| formula | system | functional | remark | result |
|---|---|---|---|---|
| amorphous HfO<sub>2</sub> with 6.7 OH per 100 Å² of surface | reaction [C2H3O2]* + Ru(tmm)(CO)3 → [C2H3O2]Ru(tmm)(CO)2* + CO (Ru(tmm)(CO)3 = tricarbonyl(trimethylenemethane)ruthenium) at a full inhibitor layer of acetic acid (bound by AcOH + OH* → C2H3O2* + H2O; 6.7 per nm²), less one molecule per cell,, 1.19 nm² surface unit cell | rev-vdW-DF2//r2SCAN+rVV10 | not checked against measurements; an unconfirmed saddle; one patch of a glass that a learned potential made | transition-state energy (relative to the separated reactants) 1.32 eV; activation barrier (from the adsorbed state) 1.79 eV |
| methyl-terminated amorphous SiO<sub>2</sub> with residual OH (2.8 Si-CH<sub>3</sub> and 1.4 OH per nm²), a model of SiOCH | reaction HexSH → C6H13S* + H* (by S-H scission, opening one of the surface's Si-O bonds; HexSH = hexanethiol), supercell area 1.45 nm², p<sub>gas</sub> = 10 Pa | transition-state theory on rev-vdW-DF2//r2SCAN+rVV10 | this method missed its lab check on sticking probabilities; one patch of a glass that a learned potential made; the product can fall back, so it assumes a further step that takes 1 s; the slab may have a lower form; with estimated vibrations | log10 of the net rate per site in s⁻¹, ignoring competing reactions (150 °C) -26.0; log10 of the net rate per site in s⁻¹, ignoring competing reactions (250 °C) -23.9; log10 of the net rate per site in s⁻¹, ignoring competing reactions (350 °C) -22.4; log10 of the net rate per site in s⁻¹, ignoring competing reactions (450 °C) -21.3 |
| low-density a-InGaZnO<sub>4</sub> (ρ = 4.75 g/cm³) | O atom (bonded to 3 In at 2.06 to 2.18 Å), pristine structure from quench run 6 | r²SCAN | such values missed their lab check; a learned potential made the glass | quadrupole coupling C_Q of ¹⁷O 2.95 MHz; field-gradient asymmetry η 0.71 |
| clean Ru(0001) | reaction Ru(EtCp)(dmpd) → C14H19Ru* + H* (by C-H scission; Ru(EtCp)(dmpd) = (2,4-dimethylpentadienyl)(ethylcyclopentadienyl)ruthenium) at a full inhibitor layer of aniline (bound by aniline → C6H6N* + ½ H2; 1.9 per nm²), supercell area 1.57 nm², p<sub>gas</sub> = 10 Pa | transition-state theory on optB88-vdW//r2SCAN+rVV10 | not checked against measurements; assumes that the H is carried off; with estimated vibrations | log10 of the net rate per site in s⁻¹, ignoring competing reactions (150 °C) 4.2; log10 of the net rate per site in s⁻¹, ignoring competing reactions (250 °C) 4.1; log10 of the net rate per site in s⁻¹, ignoring competing reactions (350 °C) 3.9 |